Within scalar-relativistic ωB97M-V, the isolated neutral Sn–Pb diatomic system (lowest electronic state found, spin-unrestricted) (remark: unlike r2SCAN's) is found to have a N↑ − N↓ at 0.5 Å separation of 2.